| Formula | Case | Theory | Remark | Result |
|---|---|---|---|---|
| amorphous SiO2 with 4.1 OH per nm² | band of the Si-O stretch of O bonded to two Si (mixed with the O-Si stretch of SiH3 bonded to O; one mode per cell) at the reacting site after the step O-H* + SiH3(NiPr2) → O-SiH3* + HNiPr2, 1.5 nm² cell | r2SCAN+rVV10 | one small patch, and a learned potential made the glass; the product may have lower forms | avg. bond length (stretching bonds) 1.611 angstrom; Cartesian force constant of the bonded pair projected onto the bond axis 27.2 eV/Å²; proportion of the band due to the named motion 43 % |
| Si(001)-2×1 with all other surface sites capped by H | band of the Si-H stretch of SiH2 bonded to two Si (the higher in wavenumber of 2 such; one mode per cell) at the reacting site before the step Cl* + H* → HCl(g) (with both atoms from the first of two neighbouring top atoms that aren't dimerised (SiH-Cl and SiH-H); each site atom also has an outer H), cell area 2.4 nm² | rev-vdW-DF2 | - | avg. bond length (stretching bonds) 1.494 angstrom |
| OH-covered monoclinic HfO2(-111) (2.3 terminal OH nm⁻², 2.3 bridging OH nm⁻²) | band of the Hf-O stretch of OH bonded to Hf and Zn (mixed with the skeletal bend at Zn bonded to C and two O; one mode per cell) at the reacting site after the step O-H* + ZnEt2 → O-ZnEt* + C2H6, cell area 1.3 nm² | rev-vdW-DF2 | the product may have lower forms | avg. bond length (stretching bonds) 2.097 angstrom |
| hydrogen-terminated Si0.5Ge0.5(100) (2×1 reconstruction, one hydrogen atom at each end of every dimer) | band of the Mo-Si stretch of Si bonded to two Ge, Mo and Si (mixed with the motion of the slab's own bonds; one mode per cell) at the reacting site after the step Si-H* + MoO2Cl2 → Si-MoO2Cl* + HCl, cell area 1.2 nm² | rev-vdW-DF2 | one random arrangement of the alloy; the product may have lower forms | avg. bond length (stretching bonds) 2.541 angstrom |
| bare ruthenium (0001) substrate | band of the antisymmetric Si-C stretch of CH3 bonded to Ru and Si (one mode per cell) at the reacting site before the step Cl* + SiMe3* → SiMe3Cl (earlier: SiMe3Cl dissociates at its bond to Cl), cell area 1.0 nm² | DFT (PBEsol) | - | avg. bond length (stretching bonds) 1.926 angstrom |
| Ge(100)-(2×1), with one OH and one H on each dimer, and every OH on the same side of the row | band of the O-H stretch of OH bonded to Ge (2 modes per cell) at the reacting site before the step O-H* + Hf(NMe2)4 → O-Hf(NMe2)3* + HNMe2, 1.3 nm² cell | rev-vdW-DF2 | - | avg. bond length (stretching bonds) 0.976 angstrom |
| β-phase Si3N4 (0001) surface with areal densities of 6.0 NH2/nm² and 6.0 NH/nm² | band of the less bonded N-H stretch of hydrogen-bonded NH2 bonded to Mo and Si (one mode per cell) at the reacting site after the step Mo(CO)6 → Mo(CO)5* + CO, cell area 1.5 nm² | r2SCAN+rVV10 | the product may have lower forms | avg. bond length (stretching bonds) 1.021 angstrom; Cartesian force constant of the bonded pair projected onto the bond axis 38.5 eV/Å²; HB length (H...N) 2.43 angstrom |
| AlN(10-10) with NH2 and H coadsorbed one per site on all first-layer Al and N atoms respectively | band of the antisymmetric N-H stretch of weakly hydrogen-bonded NH2 bonded to Al (4 modes per cell) at the reacting site after the step N-H* + MoO2Cl2 → N-MoO2Cl* + HCl, cell area 0.9 nm² | r2SCAN+rVV10 | the product may have lower forms | avg. bond length (stretching bonds) 1.015 angstrom; Cartesian force constant of the bonded pair projected onto the bond axis 40.8 eV/Å²; hydrogen-bond length from H to N or O 2.31 Å |
| hydroxylated α-Al2O3(0001) surface with 5.1 terminal and 5.1 bridging OH groups per nm² | band of the antisymmetric Al-O stretch of OH bonded to three Al (mixed with the skeletal bend at OH bonded to three Al; bend of OH bonded to Al; 7 modes per cell), cell area 1.4 nm² | r2SCAN+rVV10 | - | avg. bond length (stretching bonds) 1.850 angstrom; Cartesian force constant of the bonded pair projected onto the bond axis 8.3 eV/Å²; proportion of the band due to the named motion 42 % |
| ZnS(110) (B3 structure) with a partially dissociated H2S layer (1:1 with surface Zn, one-third present as SH + H) | band of the S-H stretch of SH2 bonded to Zn (the 3rd highest in wavenumber of 6 such; one mode per cell), cell area 1.2 nm² | DFT (PBEsol) | - | avg. bond length (stretching bonds) 1.397 angstrom |
| clean Si0.25Ge0.75(001)-2×1 | band of the symmetric Si-H stretch of SiH3 bonded to Si (one mode per cell) at the reacting site after the step SiH4(g) → SiH3* + H* (at the two atoms of one dimer (bare Si and bare Si)), cell area 2.5 nm² | rev-vdW-DF2 | the product may have lower forms | avg. bond length (stretching bonds) 1.500 angstrom |